Computed values

bromellite (BeO), (B(Be) + B(Be)) complex, charge -2, C1 symmetry, local vibrational mode: the 2nd highest of 2 | DFT-r2SCAN (remark: its lab check passed, but had no case like this) | harmonic frequency ω 1205 cm-1 | ω_harm (¹¹B → ¹⁰B at both defect B atoms) 1235 cm-1 | harmonic vibrational frequency with ¹⁸O substituted for ¹⁶O at an O site 1.39 Å from the defect B atom 1187 cm-1
CoSi2 (Fm-3m), randomly placed interstitial C atoms, 2.9 per 100 lattice sites, begun on the site that a DFT search chose | DFT-PBEsol (remark: the interstitials may not be on their most stable site) | ΔE per interstitial when the relaxation is started instead from the site chosen by a machine-learned potential 0.07 eV | change in energy per interstitial if begun instead near sites of Co, with those atoms pushed between the sites -0.19 eV
Ru(0001), with a quarter layer of O in hcp hollows (2×2), band of the symmetric N-C stretch of CH3 bonded to N (4 modes per cell) at the reacting site after the step Ti(NMe2)4 → Ti(NMe2)3* + NMe2*, 1.0 nm² surface cell | DFT-PBEsol (remark: the product may have lower forms) | average length of the stretching bonds 1.451 angstrom
pristine TiO2-terminated (001) facet of SrTiO3 in its tetragonal phase, etch step *OH + *OH → *O + H2O(g) (H2O forming from OH and a neighbouring OH; once the site has reacted with 2 HCl), 1.21 nm² supercell | rev-vdW-DF2//r2SCAN+rVV10 (remark: not checked against measurements; a better way to the gas may need less; the initial surface may have a lower form) | overall activation energy with desorption included, taken as the largest climb from any state to a later one 1.73 eV
first transition state in the aqueous cleavage of the Si-P bond of Si(OH)3-PH2 (a cluster model of phosphorus-doped silicon) by F⁻, 3 further explicit waters, etchant at 1 mol/L, associative path; at this point: Si-F forms | ωB97M-V/SMD//B3LYP-D4 | bond order (Wiberg) of the Si–P linkage to the departing fragment 0.87 | charge of the central Si in Knizia's intrinsic atomic orbital scheme 1.64 e | IAO charge on the leaving P -0.22 e | Si-F WBO (bond being formed) 0.20
a-InGaZnO (In:Ga:Zn = 1:3:6), O atom (bonded to 1 In, 1 Ga and 2 Zn; 2.38 Å from the defect) at an O vacancy with one H 2.9 Å away (charge -1; as H on metal; the missing O was bonded to 1 Ga and 3 Zn; the metals nearest to the vacant site are Zn at 1.7 Å, Ga at 1.7 Å, Zn at 1.7 Å, Zn at 2.6 Å and Zn at 2.9 Å) | DFT-r2SCAN (remark: such values missed their lab check; a learned potential made the glass; metals trap two of the electrons, and in HSE06 such forms are almost never as stable as charge +1; the sign means little, as η is near 1) | ¹⁷O quadrupole coupling constant (C_Q) -0.76 MHz | asymmetry parameter η of the electric field gradient tensor 0.91
cubic tantalum carbide TaC (Fm-3m, #225), calcium diffusion by exchange with a vacancy, Ta-substitutional, in a pair with V_Ta, rich limits at Δμi = 0 or zero vacancy formation energy, whichever is reached first, without other compounds | optB86b-vdW on r2SCAN geometries (remark: the same calculation in r2SCAN missed its lab check; a saddle isn't fully relaxed; diffusion in real samples may be far faster) | activation energy of diffusion with equilibrium vacancies, Ta-rich 8.73 eV | activation energy of diffusion with equilibrium vacancies, C-rich 8.13 eV
amorphous In-Ga oxide (In:Ga = 3:1), O atom (bonded to 3 In and 1 Ga at 1.95 to 2.35 Å), defect-free, quenched sample 8 | r2SCAN with semicore states (remark: such values missed their lab check; a learned potential made the glass) | ¹⁷O quadrupole coupling constant (C_Q) -1.57 MHz
Si0.5Ge0.5(100)-(2×1), with one Cl on each dimer atom, etch step H(g) → H (on its neighbour Si), with the surface's Si-Si parted (the first reaction of H• near the Si-Si back bond of (*Ge)(*GeCl)(*Si)SiCl), 1.22 nm² cell | HSE06-D3(BJ)//r2SCAN+rVV10 (remark: not checked against measurements; one random arrangement of the alloy) | binding energy of the reactant on the surface before reaction (negative if bound) -0.02 eV | reaction energy ΔEr from the isolated reactants to the product -0.95 eV
vapor-phase conversion of W(CH3)3Br2 and Al(CH3)3 into W(CH3)4Br and Al(CH3)2Br by exchange of ligands | PBE0-D3(BJ)//ωB97X-D3(BJ) (remark: not checked against measurements; strong spin-orbit coupling is left out) | transition-state enthalpy at 298 K relative to the separated reactants, doublet path, step 1 of 2 -12.4 kJ mol⁻¹
monoclinic ZrO2 (P2_1/c, #14), (C(O) + Ca(Zr)) complex, charge -2, at a 3-fold site of O, C1 symmetry, atom: the defect's C, with 1 O and 3 Zr as neighbours | PBEsol at r2SCAN's lattice | Einstein frequency along the stiffest axis (all other atoms fixed) 730 cm-1
α-cristobalite SiO2(101) with 4.9 single silanols per nm², reaction Y-O-H* + ZrCl4 → Y-O-ZrCl3* + HCl (next cycle's ligand exchange; following O-H* + YCp3 → O-Y(C5H5)2* + CpH and then O-Y(C5H5)2* + H2O → O-Y(C5H5)(OH)* + CpH and then O-Y(C5H5)(OH)* + H2O → O-Y(OH)2* + CpH; the grafted Y is bonded to three O and one OH of the surface), 1.63 nm² cell | transition-state theory on HSE06-D3(BJ)//r2SCAN+rVV10 with a ωB97M-V cluster correction (remark: r2SCAN+rVV10 missed its lab check on barriers; a surface group had already gained or lost an atom, unlike in the equation; the products lie above the transition state; the starting fragment isn't quite the equation's) | log10(k/s⁻¹) from the adsorbed state at 100 °C -5.1 | log10(k/s⁻¹) from the adsorbed state at 200 °C -1.4 | log10(k/s⁻¹) from the adsorbed state at 300 °C 1.0 | log10(k/s⁻¹) from the adsorbed state at 400 °C 2.7
beta-Ga2O3 (C2/m, #12), (Al(Ga) + Be(Ga)) complex, charge +1, spin 1, on the Ga site with 4 O at a mean 1.84 Å and the Ga site with 6 O at a mean 2.00 Å, about C1 symmetry, nucleus: O with 3 Ga at 1.87 to 1.98 Å, 4.65 Å from the atom with the most spin | DFT-HSE06 | a_iso(¹⁷O) -24.0 MHz | ¹⁷O dipolar hyperfine coupling T (A∥ = a_iso + 2T) -18.0 MHz | quadrupolar coupling constant χ of oxygen-17 1.60 MHz | ηQ 0.11 | net spin within the atom's Voronoi cell 0.211 electrons | site-projected net spin of s character (PAW sphere) 0.007 electrons
diamond cubic Si (Fd-3m), Mo on Si's site, charge -1, 1 unpaired electron | r2SCAN + T-matrix (remark: not checked against measurements; leaves out scattering by the defect's spin or reorientation; sensitive to a small gap between the defect's levels) | lowest-lying phonon scattering resonance frequency, phase-shift derived, sharp or broad 2.6 THz
cleavage of the Si–Si bond in the Si cluster model SiH(SiH3)2-SiH3 by aqueous HF2⁻, 2 extra explicit H2O, [etchant] = 1 M, associative pathway | LC-ωPBE-D3(BJ)/SMD//B3LYP-D4 (remark: this method missed its lab check) | Gibbs free energy change from the separated reactants to the product complex at 25 °C -39.7 kJ mol⁻¹
vapor-phase conversion of Pt(CH3)2(CO)2 into PtH(CH3)3(CO)2 via CH4 oxidative addition | ωB97X-D3(BJ) | activation entropy at 298 K and 1 bar relative to the separated reactants on the singlet surface -140.2 J/(mol K) | vibrational zero-point component of Δ‡H on the singlet PES referenced to the separated reactants -1.4 kJ mol⁻¹
reaction in which H2O2 in water oxidizes the gallium–phosphorus bond of the GaP model cluster Ga(OH)2(H2O)-PH2, no further explicit waters, etchant at 1 mol/L, an alternative to the lowest path found, multistep oxidation | PBE0-D3(BJ)/SMD//B3LYP-D4 (remark: this method missed its lab check; the metal has fewer neighbors than in many solids, so may react far more easily than its film; the metal may hold too few waters; ωB97M-V's barriers on metals are below measured ones) | Gibbs free energy barrier at 25 °C (largest rise from the reactants or any preceding minimum) 82.6 kJ mol⁻¹
gaseous Sc(tBu)Cl2⁺, doublet, rearranged, cation of: (tert-butyl)dichloroscandium | ωB97X-D3(BJ) | ZPE 3.297 eV
fluorosilicate glass (SiOF) with 7% F (modelled as Si36F8O68), reaction Si-O + HBr → Si-Br + H-O of one molecule with one Si-O bond, at one 1.62 Å bond picked for a low transition state, with the attacked Si bonded to 1 F and 3 O, and the leaving O to 2 Si at an angle of 122° to the bond | r2SCAN+rVV10 (remark: this method missed its lab check on reaction energies; the glass is a bond-switching model; the attacked bond doesn't fully break) | reaction free energy (25 °C, 1 bar of each gas) 1.08 eV | reaction free energy (400 °C, 1 bar of each gas) 1.64 eV | reaction free energy (900 °C, 1 bar of each gas) 2.36 eV
gas-phase dissociative ionization e⁻ + MoCpMe(CO) → MoCpMe⁺ + CO + 2 e⁻ | CCSD(T)//ωB97X-D3(BJ) (remark: not checked against measurements; some of this molecule's thresholds have a large triples correction; a ground state's spin is unsure) | thermochemical onset at 0 K 7.77 eV
Ruddlesden-Popper Sr5Ti4O13 with 1 Sr replaced by K and 1 Ti replaced by Ta per 2 formula units, lowest-energy arrangement found, stress-free, space group C2, axes of the ideal Ruddlesden-Popper cell with a ≤ b, single domain at 0 K, clamped strain | DFT-PBEsol (remark: the same calculation in r2SCAN+rVV10 missed its lab check; the cell is polar, so this may be a frozen ferroelectric's response) | average total (electronic + ionic) dielectric constant 187 | a-axis static dielectric constant 259 | static permittivity εb 272 | static dielectric tensor component εcc 30.5
AlN(11-20), otherwise clean, reaction H2O(g) + H* → OH* + H2(g) (exchange with a surface group; the molecule's H atom bonds to the surface group's H atom, and the rest of the molecule stays on the surface) at a surface Al atom, cell area 1.07 nm² | r2SCAN+rVV10 (remark: the saddle may be that of another motion; charges from the smooth valence density) | QTAIM charge on the reacting Al atom at the transition state 2.35 e | QTAIM charge on the reacting O atom at the transition state -1.49 e
reaction CoCp2* → Co(cyclo[CCHCHCHCH])(Cp)* + H* on Co/Si-terminated CoSi(100) precovered with 2.6 N(CH3)2 per nm², supercell area of 1.56 nm² | rev-vdW-DF2 (remark: this method missed its lab check on clean surfaces' barriers; any barrier to entering the layer is left out) | TS energy vs. gas-phase reactant -0.67 eV
reaction Mo(C6H6)(CO)3* → Mo(cyclo[CCHCHCHCHCH])(CO)3* + H* on Mo(110) precovered with 11.4 H per nm², supercell area of 1.75 nm² | RPBE//rev-vdW-DF2 (remark: the barrier may be too high, as the path starts above the reactants' lowest state) | energy barrier for the surface reaction from the adsorbed initial state 2.41 eV | TS energy vs. gas-phase reactant 0.65 eV
tetragonal ordered In0.5Al0.5P (P-4m2, #115), Bi(P) | G₀W₀@r2SCAN + r2SCAN relaxation energies (remark: not converged with the cell's size; spin-orbit coupling matters here, and is left out; not checked against measurements) | (0/+) defect level above the top of the valence band 0.31 eV
cubic Ta (Im-3m, #229), N–vacancy complex, N neighboring 6 Ta, incl. vacancy formation, μ_N from N2(g) | r2SCAN+rVV10 on rescaled r2SCAN geometries (remark: not checked against measurements) | solution energy E_sol excluding zero-point energy -0.22 eV | ΔE_sol (with r2SCAN ZPE correction) -0.20 eV
slab of hexagonal wurtzite AlN(0001) in contact on both sides with the (0001) surface of short-circuited ruthenium electrodes, 8 cation planes thick, hcp Ru strained to fit the film, abrupt single-domain model, with 1/3 N removed for each outermost cation at its top interface, polarized toward the top interface | r2SCAN+rVV10 (remark: not checked against measurements) | out-of-plane polarization at the film center normalized to the bulk value 94 %
gas-phase dissociative ionization e⁻ + AsMe2(SiMe3) → AsMe(SiMe3)⁺ (rearranged) + CH3 + 2 e⁻ | ωB97M-V//ωB97X-D3(BJ) (remark: not checked against measurements) | thermochemical onset at 0 K 9.85 eV
amorphous Ga-Zn mixed oxide with a molar Ga-to-Zn ratio of 1:5, Ga atom (bonded to 4 O at 1.83 to 1.89 Å), pristine, quenched model 4 | LAK on r2SCAN geometries (remark: such values missed their lab check; a learned potential made the glass) | ⁷¹Ga quadrupole coupling C_Q (eQV_zz/h) 15.1 MHz
aluminum arsenide AlAs, (Si(Al) + Si(Al)) complex, minimum-energy configuration at every charge state | DFT-HSE06 (remark: the pair may not be bound; not checked against measurements) | (0/2+) defect level above the top of the valence band 1.68 eV | dε(+2/0)/dP, referenced to the VBM 6 meV/GPa | pressure derivative of the (+2/0) level depth below the conduction-band minimum -27 meV/GPa
the aqueous cleavage of the Ta-O bond of TaO(OH)2-OTaO(OH)2 (a cluster model of Ta2O5) by H3PO4, 2 further explicit waters, etchant at 1 mol/L, a path on which the metal first binds the new group | ωB97M-V/SMD//B3LYP-D4 (remark: this method missed its lab check; includes the metal's uptake of water; the metal may hold too few waters; forms with a further bridge, which can be much lower, were left out) | relative electronic energy of the pre-reactive complex (separated reactants set to zero) -122.4 kJ mol⁻¹ | ΔE‡_el (separated reactants → TS1, Ta-O bond formation) -124.0 kJ mol⁻¹ | electronic energy of the first intermediate (bond intact, new non-water ligand on the metal) relative to the separated reactants -165.6 kJ mol⁻¹ | TS2 electronic energy referenced to the free reactants (Ta-O bond-forming step) -165.4 kJ mol⁻¹ | relative electronic energy of intermediate 2 with the bond uncleaved and a new ligand other than water at the metal center (separated reactants = 0) -195.1 kJ mol⁻¹ | ΔE(TS3, Ta–O cleavage) relative to isolated reactants -126.9 kJ mol⁻¹
zinc oxide ZnO, Te(O), total spin moment of 1 μB in the +1 charge state and 0 μB in the 0 charge state | DFT-r2SCAN (remark: from an extrapolated curve; such barriers missed their lab check, and real ones can be far lower) | Marcus barrier for electron capture in charge state +1 0.21 eV | ΔEb for h⁺ capture (Marcus), initial charge state 0 0.04 eV